Calculated properties

Crystal	Symmetry	Theory	Remark	E_form [eV per atom]
WVO4	Imm2	SCAN+rVV10	doubtful: it includes the strain energy of another functional's geometry	-2.2